Calculated properties

Q: What does DFT-HSE06 give for orthorhombic Be$_8$HfZr$_3$ in Fmmm?
A: The theoretical energy gap is 0.00 eV.